Computed values

A Hf atom (bonded to 5 O at 1.97 to 2.23 Å; bonded to the added O; 2.6 Å into the monoclinic HfO2(001) from the electrode's outer plane) at interstitial O (0.9 Å outside the electrode's outer plane) in a stack of TiN(111)–monoclinic HfO2(001)–TiN(111) sandwich structure was studied in r2SCAN ΔSCF (remark: atoms' shifts narrowly missed their lab check; one small model of the interface; a final state screened by an electron from the metal, up to 1 eV under the poorly screened one; the oxide's binding energies are probably too high), where its Hf 4f BE shift vs. HfF4(g) (solid from EF, gas from E_vac) equals -9.33 eV.